Simulation summary

At the r2SCAN meta-GGA level, rhombohedral Ti2RhNiSb2 in R3m shows a lattice constant a of 4.239 Å and a lattice constant c of 20.97 Å.